Calculated properties

With r²SCAN, we obtain for cubic Ti₂MoHg in Fm-3m a B0 of 159 GPa.
Calculations on monoclinic Zn₂Ta₂VO₈ in C2/c with HSE yield a volume of 11 Å³/atom.
With r²SCAN, we obtain for Hᵢ in monoclinic Co₄Al₁₃ in C2/m an Eb of one added H atom of -0.44 eV, an excess volume of the cell with one added H atom over the pristine cell of 1.4 Å³ and a net cell magnetic moment change ΔM for one added H atom of 0.00 μB.
With r2SCAN+rVV10, we obtain for a (100)-oriented surface of cubic AgCdSb in F-43m a WF of 4.7 eV.
With HSE, we obtain for trigonal Sr₇MgTa₃₂O₈₈ in P312 a calculated energy gap including spin-orbit interaction of 4.90 eV.
With r²SCAN, we obtain for a (010)-oriented surface of orthorhombic BaSr₃Ti₄O₁₂ in Pmm2 an E_surf of 1.2 J/m2.
Calculations on monoclinic Ca₂NiCoSi₄O₁₂ in C2 with r2SCAN+U yield a volume of 11 Å³/atom.
Calculations on NaMo3Se3 in P63/m with r2SCAN+rVV10 yield a shear modulus of 25 GPa and a Young modulus of 63 GPa.
With r²SCAN, we obtain for orthorhombic Y₂Ti₃O₈Cl₂ in Pbcn a shear modulus of 54 GPa and a Young modulus of 135 GPa.
With the study of a defect in HSE06 (with r2SCAN's lattice and size correction), we obtain for N on O's site in SrO3 in Aea2 a donor ionisation energy EC − ED calculated with HSE06 of 3.50 eV, an EA − E_VBM of the defect (HSE06) of 3.07 eV and a deepest defect transition level measured from the nearer of the VBM and CBM (HSE06) of 1.53 eV.
Calculations on the (100) surface of BeIn2GeN4 in Pmn21 with r2SCAN+rVV10 yield an E_surf of 1.7 J/m2.
With r²SCAN, we obtain for Bi7CoAl8(BO3)16 in C2 a shear modulus of 19 GPa and a Young modulus of 48 GPa.